Calculated properties

According to TPSS, Li₂Ba₂AsBi in #51 (remark: doubtful: it includes the strain energy of another functional's geometry) has a ΔE vs. P6̄m2 order of 1.052 meV/atom. According to HSE12s, Zr₄AlIn in #8 (remark: doubtful: it includes the strain energy of another functional's geometry) has a ΔE vs. P6̄m2 order of -5.182 meV/atom. According to HSE06+D3, LuScH₂Br₄ in #174 has a ΔE vs. P6̄m2 order of -2.517 meV/atom. At the DFT (LDA) level, Ni₃In₂Bi in #194 (remark: doubtful: it includes the strain energy of another functional's geometry) shows a ΔE vs. P6̄m2 order of 7.898 meV/atom. According to rSCAN, HfTi₃Sn₂ in #156 (remark: doubtful: it includes the strain energy of another functional's geometry) has a ΔE vs. P6̄m2 order of -35.17 meV/atom.